Simulation summary

Formula & Symmetry & Case & Theory & Remark & Surface energy σ [J m⁻²] \\
\hline
Cr$_5$C$_4$N(021) surface & Amm2 & treated as non-magnetic & PBEsol & - & 4.0 \\
BeSiP$_2$(110) surface & Pna2$_1$ & - & r²SCAN & may be polar & 1.1 \\
BaCa4Ge2N6 & C2/m & (11-2) surface & r²SCAN & - & 0.8 \\
PdGeTe(201) surface & P2$_1$3 & - & r2SCAN+rVV10 & - & 0.9 \\
RbPbAt$_3$(01$\bar{1}$2) surface & R3c & - & r2SCAN+rVV10 & perhaps lowered by a distortion & 0.2 \\
CaIn$_4$Pb$_4$(101) surface & I4/mmm & - & r²SCAN & - & 0.3 \\
Cu2SiO3 & Cmc21 & (110) surface & r²SCAN & - & 0.6 \\
B20 manganese monosilicide(111) surface & - & - & r²SCAN & - & 2.1 \\